PrNi2B2C(110) (I4/mmm) (nonmagnetic calculation) was studied in r²SCAN, where its surface formation energy equals 1.62 J m⁻².

Within PBEsol, Cs2RbBi2NbV2O12(130) (C2/c) is found to have a surface formation energy of 0.39 J m⁻².

Ni4SiB(201) (P4/nbm) (nonmagnetic calculation) was studied in r²SCAN, where its surface formation energy equals 2.30 J m⁻².

The (10-13) surface of Au2Bi3 (P63/mmc) was studied in r2SCAN+rVV10 (remark: perhaps lowered by a distortion), where its surface formation energy equals 0.67 J m⁻².

Within r²SCAN, the (010) surface of PON (Ima2) is found to have a surface formation energy of 1.08 J m⁻².

The (102) facet of mercury beryllium telluride (HgBe3Te4) (C2) was studied in r²SCAN, where its surface formation energy equals 0.32 J m⁻².

Within r²SCAN, the (103) facet of lanthanum nickel phosphide (LaNi2P2) (I4/mmm) (nonmagnetic calculation) is found to have a surface formation energy of 0.86 J m⁻².

Within r2SCAN+rVV10, the (11-24) facet of rubidium copper selenide (RbCuSe) (P6_3/mmc) is found to have a surface formation energy of 0.41 J m⁻².